Crystal	System	Functional	Remark	Reacting H-C distance at the transition state [Å]	Reacting Ru-O distance at the transition state [Å]	Reacting O-H distance at the transition state [Å]	Reacting Ru-C distance at the transition state [Å]
a-SiO$_2$ (4.1 OH/nm²)	reaction O-H* + Ru(tmm)(CO)3 → O-Ru(CO)3(tmm·H)* (Ru(tmm)(CO)3 = tricarbonyl(trimethylenemethane)ruthenium) at a full inhibitor layer of 1,3-diisopropylimidazol-2-ylidene (bound by IiPr + H* → C9H17N2*; 0.7 per nm²), 1.45 nm² of surface per supercell	r2SCAN+rVV10	one patch of a glass that a learned potential made; the slab has a lower form	1.89	2.77	0.99	3.11